DFT results

According to r2SCAN+rVV10//rev-vdW-DF2, the reaction CoH(PF3)4(g) + SiH3N(CH3)2(g) → CoSi(s) + 4 PF3(g) + CH3NCH2(g) + 5/2 H2(g) (remark: this method missed its lab check, putting depositions too far uphill) has a reaction energy (electronic) of 3.28 eV, a Δ_rG at 200 °C, p_i = 1 bar for every gas of -0.98 eV, a Δ_rG at 300 °C, p_i = 1 bar for every gas of -1.76 eV and a Δ_rG at 400 °C, p_i = 1 bar for every gas of -2.53 eV.
At the a mean-field microkinetic model on rev-vdW-DF2 (worse than guessing on published processes) level, thermal ALD of Al3Sc on Al/Sc-terminated Al3Sc(111) from Sc(N(CH3)2)3, then Al(CH3)3, then H2 (doses: 10 Pa for 2 s then 100 Pa for 10 s then 100 Pa for 10 s, with 5 s purges) (remark: this model missed its lab check; growth from the precursor alone may be false; the model has no sink for the precursor's carbon, so any that stays limits growth; saturation is unsure, as dense layers rebuild the surface; the cycles deposit an excess of the co-reactant's metal, with solid C favoured; the co-reactant alone keeps depositing its own metal) shows a net per-cycle Al growth at 400 °C of 3.4 atoms/nm² and a net per-cycle Sc growth at 400 °C of 0.00 atoms/nm².
According to LAK ΔSCF on r2SCAN geometries, a Zn atom (neighbours O at 1.79, 1.92 and 1.98 Å; nearest metal Zn at 2.58 Å; 2.53 Å from the defect) at an O vacancy (charge +2; the missing O was bonded to 4 Zn; nearest metals Zn at 2.4 Å, Zn at 2.5 Å, Zn at 2.5 Å, Zn at 2.6 Å and Zn at 2.8 Å) in a-InZnO (In:Zn = 1:3) (remark: not checked against measurements; a learned potential made the glass; without the cell's charged background, about 0.2 eV higher per unit of positive charge) has a core-electron binding energy shift ΔCEBE of Zn 2p from the Zn mean in the defect-free film of 0.48 eV.
According to HSE06, regular O site near the interface between amorphous InGaZnO4 and amorphous Al2O3 on top of it (2.0 Å into the amorphous Al2O3 from interface 1, total charge +1, reaction: O-H → H on another O, sought towards the channel's middle) (remark: one path at one site in one model; not checked against measurements) has a forward barrier height of 0.11 eV, a back-reaction barrier, E_b,rev of 0.40 eV and a reaction energy, ΔE of -0.29 eV.
According to PBEsol, the band of the O-H stretch of weakly hydrogen-bonded OH bonded to Si (one mode per cell) at the reacting site before the step O-H* + Si(nPr)Cl3 → O-SiCl3* + C3H8 on OH-terminated α-cristobalite SiO2(101) with 4.9 single Si-OH groups per nm² (computational cell 1.6 nm² in area) has a bond length averaged over the stretching bonds of 0.985 Å.
At the r2SCAN-D4//ωB97X-D3(BJ) level, F⁻ formation from gaseous NiF2 by electron-induced ion-pair dissociation, leaving NiF⁺ (remark: not checked against measurements) shows a thermochemical threshold at 0 K of 11.23 eV.
At the PBE0-D3(BJ)//ωB97X-D3(BJ) level, the product complex for the gas-phase protonolysis reaction RuF5 + N2H4 → Ru(NH2NH)F4 + HF (quartet spin state) (remark: not checked against measurements; spin-contaminated) shows an enthalpy change from the free reactants at 298 K of -207.4 kJ/mol.
According to r2SCAN, regular Al–O bond near the interface between amorphous InGaZn4O7 and amorphous Al2O3 on top of it (1.3 Å into the amorphous Al2O3 from interface 2, total charge 0, reaction: Al-O + H2 → Al-H + H-O) (remark: one path at one site in one model; more than one step, with one saddle converged; not checked against measurements) has a forward barrier height of 2.49 eV and a back-reaction barrier, E_b,rev of 0.46 eV.
According to r2SCAN on HSE06 geometries, the Si_N defect in β-Si3N4 (space group No. 176) (charge +2, spin 1/2, on the N site with 3 Si at a mean 1.73 Å, about C1 symmetry, nucleus: Si with 4 N at 1.71 to 1.87 Å, 2.91 Å from the atom with the most spin) has a net spin within the atom's Voronoi cell of 0.005 electrons.
According to r2SCAN on r2SCAN+rVV10 geometries, an F atom (in F5Mo; bonded to Mo; one of 2 alike) of the adsorbed product of the step MoF6 → MoF5* + F* on bare, unpassivated (-111) surface of the monoclinic polymorph of HfO2 (0.76 nm⁻² coverage) (remark: the product may have lower forms) has a ground-state QTAIM charge of F of -0.55 e, a Bader charge of F with the core hole (hole charge included) of 0.06 e, a number of electrons gained by the adsorbate on core-hole formation from Bader analysis, which overestimates the charge transfer of 0.37 and a range of initial-state F 1s core-level shifts among like atoms (max − min) of 0.15 eV.
According to r2SCAN+rVV10, SiH3(NiPr2)(ads) on clean Mo(110) (adsorbed as the whole molecule, 0.89 per square nanometre) (remark: this method missed its lab check; at best metastable, as a reacted form is lower in r2SCAN+rVV10) has an adsorption energy (negative if bound) of -3.18 eV.
At the r2SCAN-D4//ωB97X-D3(BJ) level, O⁻ production by DEA to gas-phase ReO2(OH) with ReO(OH) as the neutral fragment (remark: not checked against measurements) shows a thermochemical threshold at 0 K of 5.71 eV.
At the r2SCAN-D4//ωB97X-D3(BJ) level, the gas-phase dissociative electron attachment e⁻ + InEt → In + C2H5⁻ (remark: not checked against measurements) shows a thermochemical threshold at 0 K of 2.16 eV.
According to scalar-relativistic MP2, an isolated pair of neutral P atoms (lowest electronic state found, head-on collision, by centre-of-mass energy) (remark: not checked against measurements) has a classical turning point at 1000 eV of 0.4171 Å and a classical turning point at 3000 eV of 0.2512 Å.
According to PBEsol, Pb segregated at the Σ7 (321)[-111] symmetric tilt grain boundary in fcc Au (one solute per 0.95 nm² of boundary area) (remark: only its sign in r2SCAN was checked against measurements) has a Rice-Wang ΔW_sep per solute, no solute migration to a better surface site after cleavage (< 0 embrittling) of -0.63 eV.
At the r2SCAN+rVV10 level, the reaction Zr* + 4 F* + CH3OH(g) → ZrF3(OCH3)(g) + HF(g) at the added Zr atom (originally bonded to 6 F) on β-ZrF4(100) with one added ZrF4 unit (1.54 nm² cell) (remark: this method missed its lab check on which materials etch) shows an overall energy of reaction per atom etched of 2.41 eV.
At the PBEsol + Landauer transport level, interstitial C at the asymmetric 53° grain boundary (12 -10 -2 3)/(-4 -6 10 13) in hcp Ru (site ranked 2 of 123 from the most stable by a learned potential, 0.77 solute atoms per nm²) (remark: the same calculation in r2SCAN missed its lab check on pure metals' clean boundaries) shows a change in specific resistance relative to the clean grain boundary of -0.008 fΩ m², an areal resistance of 0.779 fΩ m², a ⟨R⟩ from the (12 -10 -2 3) grain side of 51.5 %, a ⟨R⟩ from the (-4 -6 10 13) grain side of 58.8 % and a G/A (Landauer) of 0.7077 ×10¹⁵ S/m².
At the HSE06 level, one hydrogen atom at an oxygen vacancy site in amorphous InGaZnO4 with a low density of 5.24 g/cm³ (mean over 4 sites with 1 In + 1 Ga + 1 Zn around the site) (remark: a learned potential made the glass; not checked against measurements; the RPA puts such levels lower in energy; some of its traps are shallow in r2SCAN, and may ionise in a larger cell) shows a (+/−) transition level below the conduction band of -0.24 eV and a (+1/-1) charge transition level below the conduction band minimum, after any downhill hop in each charge state of -0.48 eV.
According to scalar-relativistic LDA, the isolated neutral Al–Nb diatomic system (most stable electronic state found, E = 0 for the dissociated atoms) (remark: not checked against measurements) has an interaction energy ΔE_int at 0.5 Å of 1054.6 eV, an interaction energy ΔE_int at 0.6 Å of 586.5 eV, an interaction energy ΔE_int at 0.7 Å of 354.1 eV, an interaction energy ΔE_int at 0.8 Å of 228.7 eV, an interaction energy ΔE_int at 0.9 Å of 152.5 eV and an interaction energy ΔE_int at 1 Å of 101.5 eV.
At the LAK level, CrB-type HfAl (space group Cmcm) (remark: not checked against measurements) shows a ballistic conductance per unit area across the (111) plane of 0.733 ×10¹⁵ S/m² and a ballistic conductance per area, mean over all planes of 0.600 ×10¹⁵ S/m².
According to RPBE on rescaled rev-vdW-DF2 geometries, S in place of one Rh atom 0.7 Å below the stepped Rh(211) surface (S relaxes off the site) (remark: the same calculation in rev-vdW-DF2 missed its lab check on pure metals; metastable, as a structure with a displaced host atom lies over 1 eV lower; reference state: run without spin, though it may be magnetic) has a segregation energy relative to the equivalent site 4.5 Å below the surface (negative if this site is favored) of -2.07 eV.
At the rev-vdW-DF2//r2SCAN+rVV10 level, bis(N,N'-diisopropylacetamidinato)cobalt adsorbed on hydroxylated α-Al2O3(0001), with 15.3 bridging OH per nm² (coverage 0.73 per nm², intact) (remark: not checked against measurements) shows an adsorption energy (negative if bound) of -1.07 eV.
According to BEEF-vdW on rescaled rev-vdW-DF2 geometries, Ta in place of one Al atom 1.1 Å below the Al-terminated Al3Ta(110) surface (remark: the same calculation in rev-vdW-DF2 missed its lab check on pure metals) has an energy to replace one aluminum atom with tantalum using the elemental solids as reservoirs of 0.88 eV and a segregation energy relative to the equivalent site 4.0 Å below the surface (negative if this site is favored) of -0.05 eV.
According to scalar-relativistic r2SCAN, the isolated neutral N–Mn diatomic system (lowest electronic state found, head-on collision, vs. center-of-mass energy) (remark: not checked against measurements) has a classical turning point at 1000 eV of 0.3529 Å and a classical turning point at 3000 eV of 0.2189 Å.